1. SiGe (R3m), +1% biaxial strain in the (11-20) plane: GFN1-xTB (tight binding) (remark: doubtful: the gap is so narrow that the bands may be inverted) effective mass of electrons 0.31 mₑ
2. monoclinic ordered In₀.₇₅Al₀.₂₅N (Pm): PBEsol+D3(BJ) effective mass of electrons 0.08 mₑ